{"compound": "Bi8CoPd3", "space_group": "#10", "method": "r2SCAN+rVV10", "bulk modulus [GPa]": 83}
{"compound": "GeSSc2", "space_group": "#166", "method": "DFT-r2SCAN", "bulk modulus [GPa]": 86}
{"compound": "Ba2Ga3Sn", "space_group": "#25", "method": "DFT-r2SCAN", "bulk modulus [GPa]": 42}
{"compound": "Ni7B3", "space_group": "P63mc", "method": "DFT-r2SCAN", "bulk modulus [GPa]": 244}